formula & space group & system & theory & E_form [eV atom⁻¹] \\
\hline
thallium tricyanomethanide (TlC4N3) & P-1, #2 & - & r²SCAN & 0.4 \\
AgIn3Sb2Te2 & P-4m2 & no spin & r2SCAN+rVV10 & -0.3 \\
SbAsP2Se6 & P1 & no spin & vdW-DF-cx & -0.1 \\
Li2CrO3 & P6122 & - & r2SCAN+U & -2.2 \\
CdLi2S4Si & Pna21, #33 & - & HSEsol & -1.1 \\
CsBaPS4 & Pnma & - & r2SCAN+rVV10 & -1.5 \\
YMn2GeSi & I4mm & - & r²SCAN & -0.6 \\
thallium bismuth telluride (TlBiTe2) & R-3m, #166 & - & GGA-PBE & -0.3 \\
Li3RbS4Ti & P2, #3 & - & r2SCANh & -1.6 \\
I4Ni & C2/m, #12 & - & r2SCAN+rVV10 & -0.1 \\
Cl5CsSn2 & I4/mcm, #140 & - & r2SCAN+rVV10 & -1.5 \\
In2Li2MgPd3 & Immm, #71 & spin-restricted & r2SCAN+rVV10 & -0.6 \\
B2BeS4 & I-42m, #121 & - & HSEsol & -0.6 \\
Ti4Ta5C8F2 & P-3m1 & - & r2SCAN+rVV10 & -1.3 \\
BiNaTl2 & P42/mmc, #131 & - & r²SCAN & -0.2 \\
HfKS2 & R-3m, #166 & spin-restricted & r²SCAN & -1.7 \\
Mn2Br3Cl & P-3m1 & - & GGA-PBE & -0.8 \\
cesium tin trichloride (CsSnCl3) & P21/c, #14 & - & GGA-PBE & -1.5 \\
AgCoF3 & Pnma, #62 & - & r2SCAN+U & -1.9 \\
Be2GaLiS4 & Pc, #7 & - & GGA-PBE & -1.0 \\
AlGe2Y2 & Immm, #71 & - & GGA-PBE & -0.8 \\
Rb2MgZnF6 & Fm-3m & - & r²SCAN & -3.2 \\
CsRbCl2 & Fm-3m & - & r2SCAN+rVV10 & -2.3 \\
MnP2V & Pmn21, #31 & - & r²SCAN & -0.7 \\